First-principles data

Compound & Symmetry & System & Functional & Result \\
\hline
LaYO₃ (lanthanum yttriate) & C2/m & neutral Y-on-La antisite defect, 30-atom cell, from the pure elements & PBEsol & formation energy -0.41 eV \\
ordered PbS₀.₅Se₀.₅ & P4/mmm & Br at the S position, 1 in 8 & PBEsol & lattice constant a 4.267 Å; lattice constant c 6.036 Å; mean distance from the doped site to its 6 nearest neighbours 3.193 Å; change in volume per atom 1.356 % \\
CoNiSi₄ & C2/m & - & WC & density of states within about 0.4 eV of the Fermi level 0.177 states/eV per atom \\
(112̄0) delafossite silver indium oxide surface & R3̄m & 9.8 Å film & PBEsol & mean distance to the nearest neighbour 2.067 Å; distance between the film's outermost nuclei 8.245 Å; shortest distance between two atoms 2.024 Å \\
(001) TiGe₂O₆ surface & C2 & 5.9 Å film & HSE06 & computed band gap 4.42 eV \\
(112̄0) Sc₂CuGeN₄ surface & P6̄m2 & 6.8 Å film & PBEsol & computed smallest direct gap 0.294 eV \\
La₂Al₂I & P6₃/mmc & neutral La vacancy, 40-atom cell & PBEsol & density of states within about 0.4 eV of the Fermi level 0.533 states/eV per atom \\
ordered Sn₀.₅Si₀.₅O₂ & - & (010)-oriented slab, about 10 Å thick ({110} on the underlying tetragonal axes), with Se for the outermost O & PBEsol & density of states within about 0.2 eV of the Fermi level 0.151 states/eV per atom \\
GaSb & - & (11-20) film, about 8 Å thick, with As for the outermost Sb & PBE+D4 & ionization potential 4.88 eV \\
orthorhombic perovskite strontium hafnium oxide & Pnma & neutral Sr vacancy, 40-atom cell & r2SCAN+D3(BJ)-ATM & net spin moment of the cell 2 μB; largest spin moment on one atom 0.186 μB \\
Y₃As₂P & Immm & - & MACE-MPA-0 (machine-learned potential) & formation energy -1.58 eV/atom \\
spinel cadmium aluminum oxide & - & - & revTPSS & computed band gap 2.64 eV \\
(001) alpha-PbO2-type tin(IV) oxide surface & Pbcn & 5.2 Å film & r²SCAN & mean distance to the nearest neighbour 1.996 Å; distance between the film's outermost nuclei 4.315 Å; shortest distance between two atoms 1.967 Å \\
NaAsF₆ (sodium hexafluoroarsenate(V)) & - & (001)-oriented slab, about 8 Å thick (on the ordered crystal's own axes) & PBEsol & ionization potential 9.84 eV \\
WN (tungsten mononitride) & P6₃/mmc & neutral W vacancy (site 1 of 2), 32-atom cell, N-rich & PET-OMAD-S (machine-learned potential) & formation energy -1.81 eV \\
AuMn & Pm-3m & neutral Mn-on-Au antisite, 32-atom cell & PBEsol & mean outward shift of the defect site's first shell of neighbours -0.011 Å; largest shift of a host atom 0.053 Å \\